Calculations on Si: silicon with 1 O and 3 H added, in charge state −1, structure a3d898 with PBEsol yield an energy relative to the initial configuration of -0.20 eV.